Computed values

## β-Si3N4(0001) with 6.0 NH2 and 6.0 NH per nm², etch step (*N)2(*NH)SiF + H2O(g) + H2O(g) → (*N)2SiF(OH)···*NH2 + H2O(g) (H2O adding across the Si-N back bond (to *NH), with a second H2O as the proton's relay), 1.50 nm² cell
rev-vdW-DF2//r2SCAN+rVV10 results
remark: not checked against measurements
coadsorption energy of the two molecules before reaction (negative = bound): -0.89 eV
reaction energy at infinite separation of both reactants and products: 0.61 eV
ΔE<sub>rxn</sub> (separated reactants → adsorbed products, before desorption): 0.20 eV
desorption energy of the product molecule: 0.42 eV